PET-OMAD-S (machine-learned potential) predicts that ScAuS₂ in No. 166 has a formation enthalpy of -1.21 eV per atom.